Within DFT (r2SCAN), tetragonal Zr8Pd3Au (P4/mmm) is found to have a zz component of the Au electric-field-gradient tensor in its principal axis system of -21.4 ×10²¹ V/m², an electric field gradient asymmetry η at the gold nucleus of 0.00, an Au quadrupolar coupling magnitude of 283 MHz and a frequency of the uppermost Au NQR line of 141 MHz.